tetragonal SnW (I4/mmm) by HISS -> atomic volume 20.1 Å³ per atom